Calculated properties

According to HSE06-D3(BJ)//r2SCAN+rVV10, the etch step (*O)3Si(OSi(CH3)3) + H2O(g) → (*O)2Si(OH)(OSi(CH3)3) + *OH (H2O breaking the Si-O back bond) on amorphous SiO2 surface with OSiMe3 and OH coverages of 2.1 and 2.1 nm⁻², respectively (surface Si with pre-reaction bonds to O of 1.59, 1.61, 1.65 and 1.65 Å, of which the 1.65 Å one breaks, lateral cell area 1.45 nm²) (remark: r2SCAN+rVV10 missed its lab check on barriers; one patch of a glass that a learned potential made; one site of one small amorphous model) has an energy barrier from the adsorbed reactants to the transition state of 1.23 eV, a TS energy relative to isolated reactants of 0.90 eV and a backward activation energy Ea,b of 1.93 eV.